Computed values

## clean (2 × 1) Si(001) surface, band of the antisymmetric B-H stretch of BH2 bonded to Si and Sn (one mode per cell) at the reacting site after the step BH3(g) → BH2* + H* (at the two atoms of one dimer (bare Si and bare Sn)), 2.4 nm² cell
r²SCAN+rVV10 results
remark: the product may have lower forms
harmonic frequency: 2586 1/cm
band position with Morse anharmonic correction: 2483 1/cm
harmonic frequency with H replaced by D: 1933 1/cm